Simulation summary

3C-SiC (F-43m), Au on C's site, charge +2, 1 unpaired electron, no free-carrier scattering, 1e20 defects/cm³
functional: r2SCAN + T-matrix and Boltzmann transport
remark: this method missed its lab check on dopants that give free carriers; the defect's scattering is probably a little low; leaves out scattering by the defect's spin or reorientation; rough, as its electronic state depends on the k-points; its structure depends on the supercell's size
defect contribution to the mean phonon scattering rate at 2 THz: 19 ns⁻¹
defect contribution to the mean phonon scattering rate at 3 THz: 130 ns⁻¹
defect contribution to the mean phonon scattering rate at 4 THz: 28 ns⁻¹
defect contribution to the mean phonon scattering rate at 6 THz: 53 ns⁻¹
defect contribution to the mean phonon scattering rate at 8 THz: 150 ns⁻¹
defect contribution to the mean phonon scattering rate at 12 THz: 130 ns⁻¹

ZnInGaO4 (R3m), Fe on Ga's site, ordered model, charge +1, 4 unpaired electrons, no free-carrier scattering, 1e20 defects/cm³
functional: HSE06 (partly with r2SCAN force constants) + T-matrix and Boltzmann transport
remark: the same calculation in r2SCAN missed its lab check on dopants that give free carriers; the defect's scattering is probably a little low; leaves out scattering by the defect's spin or reorientation; the change in the bonds probably reaches beyond the atoms calculated; the real, disordered material conducts heat much less well
defect contribution to the mean phonon scattering rate at 1 THz: 0.053 ns⁻¹
defect contribution to the mean phonon scattering rate at 1.5 THz: 0.23 ns⁻¹